Simulation summary

We ran DFT-PBE on a (11-20) film of Sr2NF (about 8 Å thick ({110} on the underlying cubic axes)) and found that its ionization potential is 2.4 eV. When a neutral nitrogen vacancy defect (Vac_N) (site 1 of 6) in InAl2N3 (Cm, no. 8) (36-atom cell, from the pure elements) is calculated with PET-OMat-S+D3(BJ) (machine-learned potential), the formation energy E_f is 2.3 eV. We ran WC on a (100) slab of tellurium (about 11 Å thick, with S for the outermost Te) and found that its N(E) within ~0.2 eV of EF is 0.576 states/eV per atom. When a neutral Ru vacancy in RuIrCo (P3m1) (27-atom cell) is calculated with DFT-r2SCAN, the N(E) within ~0.4 eV of EF is 1.067 states/eV per atom, the spin polarization ratio near the Fermi energy is -19.84 % and the largest atomic spin magnetic moment is 1.934 Bohr magnetons. When gallium-site zinc (Zn_Ga) (site 2 of 4) in InGa4PAs4 (Cm, no. 8) (8.33% Zn) is calculated with DFT-PBE, the unit cell dimension a is 13.55 Å, the lattice parameter b is 4.066 Å, the unit-cell edge length c is 10.01 Å, the average distance from the dopant site to its 4 nearest neighbors is 2.447 Å and the lattice volume change on a per-atom basis is -0.403 %. When a 2D sheet of tolbachite (cupric chloride) (2 layers) is calculated with PBE+D3(BJ), the cleaving energy is 0.2 J/m^2. We ran HSE06@PBE on Cd3SSe2 (100) (I-4m2, no. 119) (8.6 Å film) and found that its calculated band gap is 2.2 eV. We ran DFT-HSE06 on the (0001) surface of β-Si3N4 (P63/m) (4.4 Å film) and found that its calculated band gap is 2.5 eV. Measurements on bulk Si3N4 (amorphous) find a band gap of 5.0 eV (approximate value). We ran PET-OMat-S (machine-learned potential) on nickel-site cobalt (Co_Ni) (site 1 of 2) in BaHfNi4Al6 (P6/mmm, no. 191) (1 in 12) and found that its ΔE_sub is 0.6 eV. We ran DFT-PBEsol on a neutral Sr vacancy in Sr4Bi3 (I-43d) (28-atom cell, Sr-rich) and found that its formation energy E_f is 3.2 eV. We ran DFT-PBE on HfTiN2 (P4/mmm, no. 123) and found that its N(E) within ~0.4 eV of EF is 0.402 states/eV per atom. When Al2Cu (10-10) (P-3m1, no. 164) (12.5 Å film) is calculated with DFT-PBEsol, the calculated band gap is 0.0 eV. When bulk Al2Cu (Al2Cu type, I4/mcm) is measured, the band gap is 0 eV (a metal, no gap).